[DFT-r2SCAN] B2 HgLa, NSP calculation: E_f = -0.57 eV/atom
[r²SCAN+rVV10] CN4Si2 (space group C2, #5): E_f = -0.81 eV/atom
[DFT-r2SCAN] BiCsF7Lu (space group Cmcm, #63): E_f = -3.42 eV/atom
[DFT-r2SCAN] Ag6As2O9 (space group I4/mmm, #139): E_f = -0.62 eV/atom
[r²SCAN+rVV10] BeK4P2 (space group R-3m, #166): E_f = -0.51 eV/atom
[r²SCAN+rVV10] AuNa3Se2 (space group R-3c, #167): E_f = -1.00 eV/atom
[DFT-PBE] Ba2N3P (space group Cmcm, #63): E_f = -0.80 eV/atom
[DFT-r2SCAN] La3Sn5 (space group Cmcm): E_f = -0.79 eV/atom
[DFT-r2SCAN] RbNaO (space group P4/nmm): E_f = -1.21 eV/atom
[DFT-PBE] BaCuF4 (space group Cmc21): E_f = -2.70 eV/atom
[DFT-PBE] bismuthyl fluoride (BiOF) (space group I4/m, #87): E_f = -1.70 eV/atom
[DFT-r2SCAN] Be3N10Si5Zn2 (space group P1, #1): E_f = -1.18 eV/atom
[r²SCAN+rVV10] InS4Tl3 (space group P-3m1, #164): E_f = -0.52 eV/atom
[r²SCAN+rVV10] CuMg2GaS4 (space group I-4): E_f = -1.16 eV/atom
[r²SCAN+D4] xenon(II) fluoride (XeF2) (space group I4/mmm, #139): E_f = -0.65 eV/atom; vs experimental value: formation enthalpy = -39 kcal/mol (solid, 298 K)
[DFT-PBE] BeKP (space group P6_3/mmc, #194): E_f = -0.45 eV/atom